Computed values

A cadmium-on-aluminum substitution (Cd_{Al}) (site 2 of 3) in ordered In₀.₄Al₀.₆P (Cm) (substitution level 1/9) was studied in DFT (LDA) (remark: doubtful: it includes the strain energy of another functional's geometry), where its energy of substitution equals 1.88 eV.
Within HSE12, Al₂BAs₃(010) surface (Imm2) (film 5.7 angstroms in thickness) is found to have an E_vac − E_CBM of 4.15 eV.